First-principles data

When a Fe_{Hf} center in ordered Hf₀.₅Zr₀.₅O₂ (Pc) (polar orthorhombic phase, Hf and Zr in alternate (001) planes, charge +2, spin 2, about C1 symmetry, nucleus: O with 1 Fe at 1.79 Å, 1 Zr at 2.53 Å and 1 Hf at 2.78 Å, 1.79 Å from the atom with the most spin) is calculated with r²SCAN on HSE06 geometries (remark: a lower, rearranged state exists; the ground state is unsure), the net spin on the atom (in its Voronoi cell) is 0.762 electrons. We ran ωB97M-V//ωB97X-D3(BJ) on the gas-phase dissociation SnCl2(NH3) → SnCl(NH3) + Cl (remark: not checked against measurements) and found that its bond dissociation energy at 0 K is 4.17 eV. When a Zn atom (bonded to 3 O; to 4 O without the defect; 2.24 Å from the defect) at an O vacancy (charge 0; the missing O was bonded to 1 In, 1 Ga and 1 Zn; nearest metals In at 1.6 Å, Ga at 1.7 Å, Zn at 2.2 Å, Zn at 3.0 Å and Ga at 3.6 Å) in amorphous InGaZnO₄ is calculated with HSE06 on r²SCAN geometries (remark: such values missed their lab check; a learned potential made the glass), the quadrupole coupling C_Q of ⁶⁷Zn is 48.7 MHz. When Mo on In's site in zinc-blende InP (F-43m) (with the pure elements as reservoirs) is calculated with HSE (remark: a hybrid suits this metal reservoir poorly; not checked against measurements), the formation energy with Fermi level in mid gap is 1.74 eV, the most stable charge with Fermi level in mid gap is 1 e, the formation energy with Fermi level at valence band top (charge +1) is 1.03 eV and the formation energy with Fermi level at valence band top (charge 0) is 2.04 eV. When the (111) intrinsic stacking fault in a random fcc Al₀.₆₆₇Zn₀.₃₃₃ alloy (without segregation) is calculated with RPBE on r²SCAN geometries (remark: the same calculation in r2SCAN missed its lab check), the fault energy is 148 mJ/m². We ran r²SCAN-D4//ωB97X-D3(BJ) on the gas-phase dissociation La(NH2)2 → La(NH2) + NH2 (remark: not checked against measurements) and found that its bond dissociation energy at 0 K is 3.72 eV. We ran RPBE//rev-vdW-DF2 on the reaction Ir(MeCp)(cod)* → Ir(cyclo[C(CH2)CHCHCHCH])(cod)* + H* on Ir(111) precovered with 0.6 (MeCp) per nm² (1.61 nm² cell, cod: 1,5-cyclooctadiene) (remark: it binds differently on the clean surface) and found that its energy of the transition state less that on the clean surface, both relative to the gas is 0.29 eV. When the reaction of the Ta₂O₅ model cluster TaO(OH)₂-OTaO(OH)₂ with HF₂⁻ and NH₄⁺ in water that breaks the Ta–O bond (3 further explicit waters, etchant at 1 mol/L, its parts already together, a path on which the metal first binds the new group) is calculated with ωB97M-V/SMD//B3LYP-D4 (remark: this method missed its lab check; no saddle was found, so a constrained structure stands in for it; in ωB97M-V/SMD it lies below a neighboring minimum, so is no barrier from that side; includes the metal's uptake of water; the metal may hold too few waters; forms with a further bridge, which can be much lower, were left out), the Gibbs energy of the fourth transition state relative to the separated reactants (Ta-O breaks, 25 °C) is -96.7 kJ/mol. We ran HSE06-D3(BJ)//r²SCAN+rVV10 on the etch step (*O)SiF3 + CHF3(g) → *OCHF2 + SiF4(g) (CHF3 breaking the last Si-O back bond; once the site has reacted with 2 HF) on α-cristobalite SiO₂(101) with a surface fluorine density of 4.9 nm⁻² (1.63 nm² cell) (remark: not checked against measurements) and found that its adsorption energy before reaction (negative if bound) is -0.15 eV, its reaction energy (from the separated reactants to the separated products) is 0.05 eV, its reaction energy (from the separated reactants to the adsorbed products, before desorption) is -0.16 eV and its desorption energy of the gaseous product is 0.20 eV. We ran transition-state theory on HSE06-D3(BJ)//r²SCAN+rVV10 with a ωB97M-V cluster correction on the reaction P(SiH3)3(g) → P(SiH3)2* + SiH3* (dissociative adsorption) at the two atoms of one dimer (bare Si and bare Si) on H-terminated Si(001)-(2×1) except at the reaction site (2.36 nm² cell) (remark: r2SCAN+rVV10 missed its lab check on barriers) and found that its log10 of the rate of crossing the barrier in s⁻¹ (from the gas at 1 Torr, per free site, 1000 °C) is 4.4, its log10 of the rate constant of crossing the barrier in s⁻¹ (from the adsorbed state, 400 °C) is 9.4, its log10 of the rate constant of crossing the barrier in s⁻¹ (from the adsorbed state, 600 °C) is 10.2, its log10 of the rate constant of crossing the barrier in s⁻¹ (from the adsorbed state, 800 °C) is 10.7 and its log10 of the rate constant of crossing the barrier in s⁻¹ (from the adsorbed state, 1000 °C) is 11.0. We ran LAK on r²SCAN geometries on an O atom (bonded to 2 Ga and 1 Zn; 3.17 Å from the defect) at an O vacancy (charge 0; the missing O was bonded to 2 Ga and 2 Zn; nearest metals Ga at 1.4 Å, Ga at 1.6 Å, Zn at 2.1 Å, Zn at 2.6 Å and Ga at 3.4 Å) in amorphous oxide of Ga and Zn in the atomic ratio 2:1 (remark: such values missed their lab check; a learned potential made the glass) and found that its quadrupole coupling C_Q of ¹⁷O is 4.81 MHz. When the removal of one surface atom as SiCl(g) on 4H-SiC(0001), with one OH on each top Si atom, after replacing 6.1 OH per nm² by Cl (0.98 nm² cell) is calculated with HSE06//r²SCAN+rVV10 (remark: not checked against measurements; an upper bound; on the hexagonally stacked one of this polytype's two terraces; the starting surface has a lower form), the removal energy (at the easiest site found, with any ligands taken from the surface) is 8.55 eV.